compound	symmetry	system	functional	remark	smallest iridium–iridium separation at maximum stress between atoms that were neighbours at zero strain [Å]	length of the longest original Ir–Ir bond at the stress maximum [Å]
cubic Ir	Fm-3m, #225	under uniaxial tension along [221], all other stress components relaxed	r2SCAN meta-GGA	past the first instability in r2SCAN	2.68	2.99